Simulation summary

DFT-PBEsol predicts that Sr3Ti2ZrO9 [P-3m1] has an elastic constant C13 of 113.2 GPa, an elastic constant C33 of 291.2 GPa, an elastic constant C44 of 115.6 GPa, a Poisson's ratio (Hill average) of 0.252, a longitudinal speed of sound in a polycrystal of 7.747 km/s and a transverse speed of sound in a polycrystal of 4.463 km/s.
DFT-PBEsol predicts that SrNi3 [R-3m] has an elastic constant C13 of 19.34 GPa, an elastic constant C33 of 135.5 GPa, an elastic constant C44 of 14.36 GPa and a Poisson's ratio (Hill average) of 0.297.
DFT (LDA) gives Ba2AgSb [R3m] an elastic constant C13 of 17.40 GPa, an elastic constant C33 of 36.71 GPa, an elastic constant C44 of 14.18 GPa, a Poisson's ratio (Hill average) of 0.324, a longitudinal speed of sound in a polycrystal of 2.712 km/s and a transverse speed of sound in a polycrystal of 1.385 km/s.
DFT-PBEsol predicts that Sc2NbZn [P4/mmm] has an elastic constant C13 of 81.35 GPa, an elastic constant C33 of 123.9 GPa, an elastic constant C44 of 63.39 GPa, a Poisson's ratio (Hill average) of 0.310, a longitudinal speed of sound in a polycrystal of 5.159 km/s and a transverse speed of sound in a polycrystal of 2.709 km/s.
DFT-PBEsol gives HfTiMoPd [P4mm] an elastic constant C13 of 119.1 GPa, an elastic constant C33 of 276.1 GPa, an elastic constant C44 of 51.54 GPa, a Drude plasma energy (mean over directions) of 4.304 eV, a Drude plasma energy (in the basal plane) of 4.563 eV and a Drude plasma energy (along c) of 3.733 eV.
BLYP gives ordered Ba0.5Sr0.5F [R-3m] an elastic constant C13 of 24.15 GPa, an elastic constant C33 of 61.79 GPa, an elastic constant C44 of 13.49 GPa, a Poisson's ratio (Hill average) of 0.322, a longitudinal speed of sound in a polycrystal of 3.901 km/s and a transverse speed of sound in a polycrystal of 1.997 km/s.
DFT-PBEsol gives AuSnAs [R3m] an elastic constant C13 of 34.59 GPa, an elastic constant C33 of 230.6 GPa, an elastic constant C44 of 6.25 GPa and a Poisson's ratio (Hill average) of 0.338.
DFT-PBEsol gives TiSi2C3 [P3m1] an elastic constant C13 of 91.12 GPa, an elastic constant C33 of 423.5 GPa, an elastic constant C44 of 32.23 GPa and a Poisson's ratio (Hill average) of 0.322.
DFT-PBEsol predicts that CdB2SiO6 [R-3] has an elastic constant C13 of 99.32 GPa, an elastic constant C33 of 190.3 GPa, an elastic constant C44 of 48.02 GPa, a Poisson's ratio (Hill average) of 0.297, a longitudinal speed of sound in a polycrystal of 7.701 km/s and a transverse speed of sound in a polycrystal of 4.137 km/s.
DFT-PBEsol gives MgBeHg2S4 [I-42m] an elastic constant C13 of 57.48 GPa, an elastic constant C33 of 79.55 GPa, an elastic constant C44 of 31.92 GPa, a Poisson's ratio (Hill average) of 0.347, a longitudinal speed of sound in a polycrystal of 4.216 km/s and a transverse speed of sound in a polycrystal of 2.041 km/s.
DFT (LDA) gives HfRh2Cu [P4/mmm] an elastic constant C13 of 198.8 GPa, an elastic constant C33 of 317.7 GPa, an elastic constant C44 of 126.1 GPa, a Poisson's ratio (Hill average) of 0.313, a longitudinal speed of sound in a polycrystal of 5.234 km/s and a transverse speed of sound in a polycrystal of 2.729 km/s.
DFT-PBEsol gives HfGe4SiN8 [R3m] an elastic constant C13 of 111.2 GPa, an elastic constant C33 of 407.4 GPa, an elastic constant C44 of 133.2 GPa, a Poisson's ratio (Hill average) of 0.238, a longitudinal speed of sound in a polycrystal of 7.655 km/s and a transverse speed of sound in a polycrystal of 4.487 km/s.